{"compound": "clean (110) surface of molybdenum", "system": "surface Mo atom (bonded to 10 Mo, and to B of the adsorbate; level with the adsorbate-free surface's top heavy atom) beside the adsorbed product of the step BCl3 → BCl2* + Cl*, adsorbate coverage of 0.89 per nm²", "method": "RPBE ΔSCF on r2SCAN+rVV10 geometries", "remark": "its lab check passed, but had no case like this; the product may have lower forms", "Mo 3d5/2 core-level binding energy relative to E_F (calibrated against one experimental peak) [eV]": 227.53, "molybdenum 3d5/2 core-electron binding energy shift (ΔCEBE) from the same level in the substrate [eV]": -0.37}